First-principles data

* quartz (SiO₂) [P3₂21], Ag_Si defect, net spin 1 μB at charge 0 and 0 μB at charge -1: HISS (remark: a lower electronic state was found; such values missed their lab check) vertical emission energy if radiative (electron capture at charge 0) 4.12 eV, vertical photoionization energy (electron release from charge -1) 7.58 eV, vertical emission energy if radiative (hole capture at charge -1) 1.39 eV, vertical photoionization energy (hole release from charge 0) 4.85 eV
* amorphous oxide of In and Ga in the atomic ratio 2:1, In atom (with a share of the trapped electrons; neighbours O at 2.19, 2.22, 2.28 and 2.42 Å; nearest metal Ga at 2.94 Å; 1.74 Å from the defect) at an O vacancy (charge 0; the missing O was bonded to 3 In; nearest metals In at 1.7 Å, In at 2.0 Å, In at 2.2 Å, In at 3.2 Å and In at 3.3 Å): LAK ΔSCF on r2SCAN geometries (remark: not checked against measurements; a learned potential made the glass) core-level In 3d binding-energy shift (relative to its element's mean in the defect-free film) -0.08 eV
* a bilayer of GaSe-type GaInS2 (S-In-Ga-S from the bottom) on PtSe2 sliding from AbC AbbA to AbC BccB stacking, sites lettered from the bottom, anions in capitals, strained to a common lattice: rev-vdW-DF2 (remark: not checked against measurements; sensitive to the choice of valence shells) interlayer binding energy (in AbC AbbA stacking) 17.74 meV/Å², sliding barrier (out of AbC AbbA stacking) 20.42 meV per unit cell, sliding barrier per area (out of AbC AbbA stacking) 1.701 meV/Å², sliding barrier (out of AbC BccB stacking) 14.18 meV per unit cell, peak interlayer shear stress (out of AbC AbbA stacking) 409 MPa
* aqueous reaction with reactants Br₂ and Zn(OH)(SeH)(H₂O)₂ and products ZnBr(OH)(H₂O)₂ and SeHBr, undissociated molecules at 1 mol/L in pure water, no explicit solvent: PBE0-D3(BJ)/SMD//B3LYP-D4 (remark: checked against only a few measurements) Gibbs energy of reaction at 25 °C -119.5 kJ/mol
* SiH₃CH₃ on CH₃-covered, Si-terminated NiSi₂(111) (CH₃ coverage 5.2 nm⁻²), 1.15 nm² cell: RPBE//rev-vdW-DF2 (remark: the same calculation in rev-vdW-DF2 missed its lab check on clean surfaces) adsorption energy (negative if bound) 0.28 eV, change in adsorption energy from the clean surface (positive if weaker) 0.14 eV
* Bi transport along the coincidence interface of Rh(111) with SiO₂(0001) (α-quartz, O-terminated), matched at 13:4 surface cells, rotated by 13.9°, SiO2 strained by -1.5% and -1.5%: GGA-PBEsol (remark: the same calculation in r2SCAN missed its lab check; an idealized interface; metastable, as the host can rebuild around the defect; the defect probably lies lower away from the interface; may depend on the cell's width) migration barrier of the Bi interstitial or interstitialcy (along [-101]) 2.75 eV, migration barrier of the Bi interstitial or interstitialcy (along [1-21]) 2.75 eV
* a-InGaZnO (In:Ga:Zn = 10:1:1), In atom (bonded to 5 O; 2.82 Å from the defect) at an O vacancy (charge 0; the missing O was bonded to 3 In and 1 Ga; nearest metals Ga at 1.5 Å, In at 2.2 Å, In at 2.2 Å, In at 2.8 Å and In at 3.6 Å): HSE06 on r2SCAN geometries (remark: such values missed their lab check, which had only other elements; a learned potential made the glass; the structure isn't a minimum in HSE06; includes a lasting rearrangement of the glass; the sign means little, as η is near 1) quadrupole coupling C_Q of ¹¹⁵In 210 MHz
* amorphous oxide of Ga and Zn in the atomic ratio 1:1, O atom (bonded to 2 Ga and 1 Zn; to 2 Ga and 2 Zn without the defect; 2.76 Å from the defect) at an O vacancy holding two H (charge +2; as one H on metal and a hydroxyl; the missing O was bonded to 2 Ga and 1 Zn; nearest metals Ga at 1.5 Å, Zn at 2.4 Å, Ga at 2.5 Å, Zn at 3.1 Å and Zn at 3.3 Å): r²SCAN (remark: not checked against measurements; a learned potential made the glass; without the cell's charged background, about 0.2 eV higher per unit of positive charge; with the core hole its sign may differ) initial-state O 1s binding-energy shift (relative to its element's mean in the defect-free film) 0.23 eV, initial-state O 1s binding-energy shift (relative to the same atom without the defect) -0.25 eV